{"formula": "supported Ir_3 cluster on surface-fluorinated α-Al2O3(0001) carrying 15.3 bridge-bonded F atoms/nm²", "case": "lowest form found, unreacted with the surface", "xc": "r2SCAN+rVV10", "remark": "this method missed its lab check", "average adatom–adatom binding energy per atom of the cluster, isolated-adatom reference (positive = attractive) [eV]": 2.64, "adatom detachment energy (one atom, final state an isolated adatom) [eV]": 3.86, "per-atom energy with the bulk metal as zero [eV]": 4.68, "per-atom atomisation energy of the adsorbed cluster into gas-phase atoms, leaving the clean slab [eV]": 2.90}
{"formula": "2-atom Nb cluster on the bare MgO(100) surface", "case": "lowest form found, unreacted with the surface", "xc": "PBEsol", "remark": "the same calculation in r2SCAN+rVV10 missed its lab check; a cluster changed between flat and heaped in this method; the heaped form may be barely stable, or a saddle", "average adatom–adatom binding energy per atom of the cluster, isolated-adatom reference (positive = attractive) [eV]": 2.29, "adatom detachment energy (one atom, final state an isolated adatom) [eV]": 4.58, "per-atom energy with the bulk metal as zero [eV]": 3.68}
{"formula": "a 3-atom Mg cluster on bare CoSi2(111), ending in a Si-Co-Si trilayer", "case": "lowest form found, unreacted with the surface", "xc": "r2SCAN+rVV10", "remark": "this method missed its lab check", "average adatom–adatom binding energy per atom of the cluster, isolated-adatom reference (positive = attractive) [eV]": -0.28, "adatom detachment energy (one atom, final state an isolated adatom) [eV]": -0.50, "per-atom energy with the bulk metal as zero [eV]": -1.11, "per-atom atomisation energy of the adsorbed cluster into gas-phase atoms, leaving the clean slab [eV]": 2.93}
{"formula": "a 3-atom Ti cluster on bare Si(100), with buckled dimers (p(2×2))", "case": "lowest form found, unreacted with the surface", "xc": "r2SCAN+rVV10", "remark": "this method missed its lab check; may include a change of the surface itself; an atom lies within the surface; the intact adatom is only metastable; rests on an intact structure that is metastable against reacting with the surface; the flat form isn't level", "average adatom–adatom binding energy per atom of the cluster, isolated-adatom reference (positive = attractive) [eV]": -0.31, "adatom detachment energy (one atom, final state an isolated adatom) [eV]": -0.10}